Simulation summary

We ran optB86b-vdW on r2SCAN geometries on Si migration by the vacancy mechanism in W2C [P-31m] (on W's site, paired with a vacancy of W, rich limits set by the pure elements or spontaneous vacancies, ignoring other compounds) (remark: the same calculation in r2SCAN missed its lab check; diffusion in real samples may be far faster) and found that its activation energy for diffusion including vacancy formation in the tungsten-rich limit is 3.48 eV and its activation energy for diffusion including vacancy formation in the carbon-rich limit is 3.41 eV.

When Co migration by the vacancy mechanism in TaC [Fm-3m] (on Ta's site, paired with a vacancy of Ta, rich limits set by the pure elements or spontaneous vacancies, ignoring other compounds) is calculated with r²SCAN (remark: this method missed its lab check; diffusion in real samples may be far faster), the activation energy for diffusion including vacancy formation in the tantalum-rich limit is 6.89 eV and the activation energy for diffusion including vacancy formation in the carbon-rich limit is 6.26 eV.

When Zr migration by the vacancy mechanism in ZrN [Fm-3m] (self-diffusion, rich limits set by the pure elements or spontaneous vacancies, ignoring other compounds) is calculated with optB86b-vdW on r2SCAN geometries (remark: the same calculation in r2SCAN missed its lab check; diffusion in real samples may be far faster), the activation energy for diffusion including vacancy formation in the zirconium-rich limit is 7.32 eV and the activation energy for diffusion including vacancy formation in the nitrogen-rich limit is 4.50 eV.

When niobium diffusion via vacancies in Al3Sc [Pm-3m, cubic] (Al-site species + V_Al pair, chemical-potential range cut off by elemental precipitation or spontaneous vacancies, stability against other compounds not imposed) is calculated with PBEsol on r2SCAN geometries (remark: the same calculation in r2SCAN missed its lab check; sensitive to the numerical settings; diffusion in real samples may be far faster), the activation energy for diffusion including vacancy formation in the aluminum-rich limit is 2.75 eV and the activation energy for diffusion including vacancy formation in the scandium-rich limit is 2.12 eV.

We ran r²SCAN on Si migration by the vacancy mechanism in Ir [Fm-3m] (on Ir's site, paired with a vacancy of Ir) (remark: this method missed its lab check on differences between solutes) and found that its activation energy of diffusion with equilibrium vacancies is 3.20 eV and its diffusion activation energy at constant vacancy concentration is 1.55 eV.

We ran r²SCAN on zinc diffusion via vacancies in Ti5Si3 [P63/mcm, hexagonal] (Ti-site species + V_Ti pair, chemical-potential range cut off by elemental precipitation or spontaneous vacancies, stability against other compounds not imposed) (remark: this method missed its lab check; diffusion in real samples may be far faster) and found that its activation energy for diffusion including vacancy formation in the titanium-rich limit is 5.22 eV and its activation energy for diffusion including vacancy formation in the silicon-rich limit is 3.92 eV.

When Ti migration by the vacancy mechanism in TaN [P-6m2] (on Ta's site, paired with a vacancy of Ta, rich limits set by the pure elements or spontaneous vacancies, ignoring other compounds) is calculated with PBEsol on r2SCAN geometries (remark: the same calculation in r2SCAN missed its lab check; a lower path may be missing; diffusion in real samples may be far faster), the activation energy for diffusion including vacancy formation in the tantalum-rich limit is 7.24 eV and the activation energy for diffusion including vacancy formation in the nitrogen-rich limit is 4.57 eV.

When sodium diffusion via vacancies in Ta [Im-3m, cubic] (Ta-site substitutional–vacancy pair, vacancy also on the Ta site) is calculated with optB86b-vdW on r2SCAN geometries (remark: the same calculation in r2SCAN missed its lab check on differences between solutes), the activation energy of diffusion with equilibrium vacancies is 3.45 eV and the diffusion activation energy at constant vacancy concentration is 0.27 eV.